Calculated properties

Q: What does DFT-HSE06 give for Ti substituting for Bi in GeBi2Te4 (R-3m) (1 in 8) (remark: doubtful: it includes the strain energy of another functional's geometry)?
A: The substitutional energy is -1.3 eV.

Task: estimate the DFT-r2SCAN result for triclinic Ag4Al5(100) (P-1) (16.1 Å thick layer).
Answer: E_surf 1.0 J m-2

Task: estimate the DFT-HSE06 result for a neutral Ag vacancy in Mg2YAg (F-43m) (32-atom cell).
Answer: near-Fermi-level density of states (DOS, window half-width ≈ 0.4 eV) 0.474 states/eV per atom

Task: estimate the rev-vdW-DF2 result for rhombohedral Zr2ZnN (R-3m).
Answer: near-Fermi-level density of states (DOS, window half-width ≈ 0.4 eV) 0.502 states/eV per atom

Q: What does DFT (LDA) give for rhombohedral Ca2NBr(11-20) (R-3m) (5.5 Å thick layer)?
A: The E_vac − E_CBM is 2.7 eV.

Q: What does DFT-HSE06 give for the (001) surface of RuSbAs (P21/c) (11.4 Å film)?
A: The work function Φ is 4.8 eV.

Q: What does DFT-r2SCAN give for a thin (100)-oriented layer of SrAg2GaSi (about 9 Å thick, orientation given in the ordered crystal's axes, with zinc in place of the outermost silver)?
A: The near-Fermi-level density of states (DOS, window half-width ≈ 0.2 eV) is 0.407 states/eV per atom.

Task: estimate the PET-OMat-S (machine-learned potential) result for hexagonal LaYNi4Sn2 (P-6m2).
Answer: G_VRH 39.54 GPa, Young's modulus (Voigt–Reuss–Hill average) 103.3 GPa, second-order elastic constant C11 167.7 GPa, second-order elastic constant C12 85.47 GPa, second-order elastic constant C13 58.25 GPa and second-order elastic constant C33 101.6 GPa

Q: What does DFT (LDA) give for a neutral C interstitial in Ta2Nb3C2N3 (P3m1) (40-atom cell, from the pure elements) (remark: doubtful: it includes the strain energy of another functional's geometry)?
A: The formation enthalpy is 0.7 eV.

Task: estimate the DFT-PBEsol result for neutral Al on the As site in tetragonal GaAl3P2As2 (P-4m2) (32 atoms per supercell) (remark: doubtful: the moment doesn't fit the electron count, so bands are partly filled on this k-mesh).
Answer: net spin magnetisation per cell 0.575 Bohr magnetons and maximum local spin moment 0.048 Bohr magnetons

Task: estimate the DFT-r2SCAN result for the (110) surface of TiNiSb (F-43m) (6.2 Å film).
Answer: E_surf 1.2 J m-2

Q: What does PBEsol+DMFT give for rhombohedral MnFe4(0001) (R-3m) (8.0 Å thick layer)?
A: The calculated energy band gap is 0.0 eV.